{"compound": "V3Mo3Sn2", "space_group": "R32", "system": "neutral Mo-on-Sn antisite, 32-atom cell, from the pure elements", "method": "PET-OMat-S (machine-learned potential)", "formation energy E_f [eV]": 0.51}
{"compound": "Cs3H2F", "space_group": "P-3m1", "system": "neutral H vacancy, 24-atom cell, from the pure elements", "method": "DFT-PBEsol", "formation energy E_f [eV]": 0.90}